We ran ωB97M(2)//PBE0-D3(BJ) on the gas-phase reaction CoCp(C2H4)(CO) → CoCp(C2H4) + CO (remark: this method missed its lab check; far from the other functionals) and found that its BDE at 298 K is 291.9 kJ mol⁻¹.
We ran ωB97M(2)//PBE0-D3(BJ) on the gas-phase reaction Ge(allyl)Me3 → GeMe3 + allyl (remark: not checked against measurements) and found that its BDE at 298 K is 280.7 kJ mol⁻¹.
When the gas-phase reaction Ir(iPr-amd)3 → Ir(iPr-amd)2 + iPr-amd (iPr-amd: N,N'-diisopropylacetamidinato) is calculated with PBE0-D3(BJ) (remark: not checked against measurements), the BDE at 298 K is 293.8 kJ mol⁻¹ and the entropy of reaction at 298 K and 1 bar is 261 J/(mol K).
When the gas-phase reaction Ti(NH2)4 → Ti(NH2)3 + NH2 is calculated with CCSD(T)//PBE0-D3(BJ) (remark: not checked against measurements), the BDE at 298 K is 364.4 kJ mol⁻¹.
When the gas-phase reaction Ge(OEt)4 → Ge(OEt)3 + OEt is calculated with CCSD(T)//PBE0-D3(BJ) (remark: not checked against measurements), the BDE at 298 K is 401.5 kJ mol⁻¹.
When the gas-phase reaction ScCl3(PMe3) → ScCl3 + PMe3 is calculated with ωB97M-V//PBE0-D3(BJ) (remark: not checked against measurements), the BDE at 298 K is 147.6 kJ mol⁻¹, the reaction free energy at 298 K and 1 bar is 101 kJ mol⁻¹, the reaction free energy at 500 K and 1 bar is 67 kJ mol⁻¹ and the reaction free energy at 700 K and 1 bar is 33 kJ mol⁻¹.
We ran r2SCAN-D4//PBE0-D3(BJ) on the gas-phase reaction AsPh3 → AsPh2 + Ph (remark: not checked against measurements) and found that its BDE at 298 K is 277.6 kJ mol⁻¹.
We ran PBE0-D3(BJ) on the gas-phase reaction ZnCl2(NHMe2) → ZnCl2 + HNMe2 (remark: not checked against measurements) and found that its BDE at 298 K is 100.6 kJ mol⁻¹ and its entropy of reaction at 298 K and 1 bar is 136 J/(mol K).